DFT results

wurtzite GaN (P63mc), P on N's site next to interstitial Be, charge +1, spin 1/2, about Cs symmetry, nucleus: Ga with 4 N at 1.93 to 2.02 Å, 3.74 Å from the atom with the most spin, mean of 2 alike
functional: DD-PBE0 on HSE06 geometries
remark: this charge is never the stable one
⁶⁹Ga quadrupolar coupling constant C_Q: 23.6 MHz
Voronoi spin population of the atom: 0.010 electrons